Crystal  Symmetry  Case  Theory  Result
SSe7Zn8  F-43m  arsenic atom occupying a sulfur lattice site  the study of a defect (r2SCAN, against HSE06's band edges, with one trapped carrier's self-interaction removed)  ΔHf of the defect at EF = E_VBM + Eg/2 in its most favorable growth limit 0.36 eV; defect formation energy at mid-gap on the lowest-energy site under the most favorable growth conditions 0.36 eV
I8K2Pb3  C2/m  sodium atom occupying a lead lattice site  the study of a defect (r2SCAN+rVV10, against HSE06's band edges, with one trapped carrier's self-interaction removed)  ΔHf of the defect at EF = E_VBM + Eg/2 in its most favorable growth limit 0.46 eV
Cd2S3Zn  Imm2  arsenic atom occupying a sulfur lattice site  the study of a defect (r2SCAN, against HSE06's band edges, with one trapped carrier's self-interaction removed)  ΔHf of the defect at EF = E_VBM + Eg/2 in its most favorable growth limit 1.10 eV
8-MnP4  C2/c  chromium atom occupying a manganese lattice site  the study of a defect (r2SCAN, against HSE06's band edges)  ΔHf of the defect at EF = E_VBM + Eg/2 in its most favorable growth limit 0.20 eV
B2CaO8Si2  Pnma  sodium at an interstitial site  the study of a defect (r2SCAN, against HSE06's band edges)  ΔHf of the defect at EF = E_VBM + Eg/2 in its most favorable growth limit 0.86 eV; interstitial formation energy at mid-gap (elemental reference) -0.25 eV
As4CdSi2Zn  I-4  aluminum atom occupying a silicon lattice site  the study of a defect (r2SCAN, against HSE06's band edges)  ΔHf of the defect at EF = E_VBM + Eg/2 in its most favorable growth limit -0.10 eV; defect formation energy at mid-gap on the lowest-energy site under the most favorable growth conditions -0.10 eV
vysotskite (PdS)  P42/m  In on Pd's site  the study of a defect (r2SCAN, against HSE06's band edges)  ΔHf of the defect at EF = E_VBM + Eg/2 in its most favorable growth limit -0.23 eV
Bi14MoO24  P1  Mo on Bi's site  the study of a defect (r2SCAN, against HSE06's band edges)  ΔHf of the defect at EF = E_VBM + Eg/2 in its most favorable growth limit 0.06 eV